* Ta((CH3)3CNH)N adsorbed on N-terminated ε-TaN(10-11): rev-vdW-DF2 shortest interfacial Ta–N bond, adsorbate Ta to surface N 2.03 Å, shortest Ta(adsorbate)–Ta(surface) bond length 2.68 Å, shortest interfacial N–Ta bond, adsorbate N to surface Ta 2.09 Å, d_max(C-C) within the adsorbate 1.54 Å, intra-adsorbate Ta–C bond length 2.68 Å, maximum Ta-N bond length within the adsorbate 2.16 Å